First-principles data

| Formula | Symmetry | System | Functional | Result |
|---|---|---|---|---|
| LaNbC2 | R-3m, rhombohedral | - | r²SCAN | density of states at the Fermi level 0.231 states/eV per atom; mean Fermi velocity 4.843 10⁵ m/s |
| Co4FePt3 | I4/mmm, tetragonal | under biaxial strain of +3% in the (001) plane, other dimensions fixed | PBEsol | density of states at the Fermi level 1.207 states/eV per atom; largest spin moment on one atom 2.956 μB; mean in-plane stress, positive in tension 13.86 GPa |